DFT results

When ZnSb2O6 in P42/mnm is calculated with r²SCAN+D3, the formation energy is -1.65 eV/atom. When CeSn$_{3}$ in Pm$\bar{3}$m, #221 is calculated with BEEF-vdW, the formation energy is -0.54 eV/atom. Measurements on CeSn3 (Pm-3m) find a formation enthalpy of -49.08 kcal/mol (AuCu3 type, 298 K, DTA).